Calculated properties

adsorbed NH2 on clean RuO2(110) (adsorbed as the whole molecule, 0.85 per square nanometre) was studied in r2SCAN+rVV10 (remark: the slab's magnetism is unchecked; the slab's magnetism is probably much exaggerated), where its length of the shortest adsorbate-to-surface N-Ru bond equals 1.88 Å and its largest-magnitude change in N-H bond length on adsorption (signed) equals -0.012 Å. Within rev-vdW-DF2, (CH3)3CNH2 on MeCp-covered Ru(0001) (MeCp coverage 1.9 nm⁻²) (surface cell area 1.59 nm²) is found to have a d(N_ads–Ru_surf), shortest of 2.25 Å, a longest intra-adsorbate C-C bond length of 1.54 Å and a d_C–N of the adsorbed species of 1.50 Å.